Crystal & System & Functional & Remark & ⁶⁷Zn quadrupole coupling constant (C_Q) [MHz] & EFG tensor asymmetry \\
\hline
amorphous InGaZnO$_{4}$ & Zn atom (bonded to 5 O at 2.02 to 2.18 Å), defect-free, quenched sample 5 & r²SCAN & such values missed their lab check; a learned potential made the glass & 20.8 & 0.77 \\